First-principles data

methylated amorphous SiO2 (a model of SiOCH), with 2.8 Si-CH3 and 1.4 OH per nm², reaction O-H* + Ru(EtCp)(NC4H4) → O-Ru(EtCp)* + pyrrole (Ru(EtCp)(NC4H4) = (ethylcyclopentadienyl)(pyrrolyl)ruthenium), 1.45 nm² cell, gas at 10 Pa by transition-state theory on HSE06-D3(BJ)//r2SCAN+rVV10 (remark: not checked against measurements; one patch of a glass that a learned potential made; the slab may have a lower form) => Arrhenius activation energy for product desorption into the gas phase at 250 °C 1.09 eV, log10 of the first-order rate constant for desorption of the gaseous product in s⁻¹ at 250 °C 6.9
a-Si3N4 with an areal density of 4.3 per nm² for NH2 and 4.3 per nm² for NH, reaction [C3H4F3S]* + MoO2Cl2 → Cl* + [C3H4F3S]MoO2Cl at a full inhibitor layer of CF3C2H4SH (bound by CF3C2H4SH + NH2* → C3H4SF3* + NH3; 3.4 per nm²), at a gas pressure of 10 Pa, in a 1.16 nm² simulation cell by transition-state theory on r2SCAN+rVV10 (remark: not checked against measurements; its edge-sharing tetrahedra may be unusually reactive; one patch of a glass that a learned potential made; the slab has a lower form; with estimated vibrations) => Arrhenius activation energy for product desorption into the gas phase at 400 °C 0.84 eV, log10 A (s⁻¹) for desorption of the gaseous product at 400 °C 19.2, log10 of the first-order rate constant for desorption of the gaseous product in s⁻¹ at 400 °C 12.8